Within HSE06 on r²SCAN geometries, a Ga atom (bonded to 4 O and 1 H; to 5 O without the defect; 2.16 Å from the defect) at an O vacancy holding one H (charge -1; as H on metal; the missing O was bonded to 1 In, 2 Ga and 1 Zn; nearest metals Ga at 1.9 Å, Ga at 2.2 Å, In at 2.3 Å, Ga at 2.9 Å and Zn at 3.0 Å) in low-density a-InGaZnO₄ (ρ = 4.75 g/cm³) (remark: such values missed their lab check; a learned potential made the glass; metals trap two of the electrons, and in HSE06 such forms are almost never as stable as charge +1) is found to have a nuclear quadrupole coupling constant C_Q of ⁷¹Ga of -26.2 MHz.